Task: estimate the HSE06 at r²SCAN's lattice result for B on Ga's site next to Mg on Ga's site in zinc-blende GaAs (F-43m) (charge -1, Cs symmetry).
Answer: mean B–As distance over 4 neighbors of the defect B atom in a 64-site cell with one k-point 2.159 Å and mean Mg–As distance over 4 neighbors of the defect Mg atom in a 64-site cell with one k-point 2.545 Å